phosphenic fluoride (P2₁2₁2₁, No. 19) by r2SCAN+rVV10 shifted to the HSE06 gap -> refractive index at long wavelengths 1.54, electronic permittivity 2.36, refractive index at 589 nm 1.55, birefringence at long wavelengths 0.084, birefringence at 589 nm 0.088, Abbe number 88
CoNi3Zn (P21/m) by r²SCAN -> volume 11.0 Å³/atom